1. RbGeVCl6 (P312), (11-20) surface, 6.5 Å film: HSE electron affinity (EA) 3.9 eV
2. Ca2PdH4 (I4/mmm), (100)-oriented surface, 7.0 Å film: HSEsol electron affinity (EA) 3.2 eV
3. ordered GaP0.6Sb0.4 (Imm2), (010)-oriented surface, 10.1 Å film: GGA-PBEsol electron affinity (EA) 4.2 eV
4. K2MgGeS4 (C2), (100)-oriented surface, 7.1 Å film: WC electron affinity (EA) 1.6 eV
5. SrBiO2Cl (P21/m), (010)-oriented surface, 6.3 Å film: DFT-LDA electron affinity (EA) 2.3 eV
6. Ga4SiO8 (C2/m), (001)-oriented surface, 15.1 Å film: r²SCAN electron affinity (EA) 5.1 eV
7. Ga5N2P2As (Imm2), (100)-oriented surface, 5.5 Å film: GAM electron affinity (EA) 4.4 eV
8. RbK2SnSb3 (Cm), (010)-oriented surface, 8.6 Å film: HSE electron affinity (EA) 3.3 eV